Calculated properties

Task: estimate the hybrid DFT (HSE06) result for Fr2K4I4BrCl (#8) (remark: doubtful: it includes the strain energy of another functional's geometry).
Answer: energy of mixing ΔE_mix (reference states: FrK2I2Br and FrK2I2Cl, both in space group Cm) 1.140 meV per atom